When the recoil ejection of Cu from the surface of initially bare Cu(111), then modified (added F: 1.5 per nm²) (kick along the outward normal to the Cu atom, which has 9 Cu-Cu and 1 Cu-F bonds to the surface and lies 1.40 Å below the highest atom, 0.66 nm² cell at 0 K, one trajectory after a recoil of 5.706 eV) is calculated with r2SCAN molecular dynamics (remark: may be off, as the trajectory didn't conserve energy well), the greatest force pulling the Cu back is 1.92 eV/Å, the rise of the Cu at the greatest force is 0.75 Å, the angle of its flight from the normal (as the Cu comes clear) is 29 degrees, the kinetic energy of its lateral motion (as the Cu comes clear) is 0.19 eV, the kinetic energy of the slab (as the Cu comes clear) is 0.64 eV and the largest displacement in the slab (as the Cu comes clear) is 0.54 Å.